Calculated properties

compound & space group & system & theory & result \\
\hline
monoclinic WP2 & - & - & r2SCAN+SOC & DOS near E_F (about ±0.2 eV) 0.265 states/eV per atom \\
monoclinic intermetallic Mg4Ag6InHg & P2/m, #10 & - & PET-MAD-S 1.6 (machine-learned potential) & V/N 18.4 Å³ per atom \\
Ni2Cu2Al3 & R3m & (11-20) surface, 5.4 Å film & r2SCAN meta-GGA & vacuum work function 4.38 eV \\
orthorhombic intermetallic Mo4AgCuAl10 & Pmmm, #47 & - & OFR2 & DOS near E_F (about ±0.4 eV) 0.198 states/eV per atom \\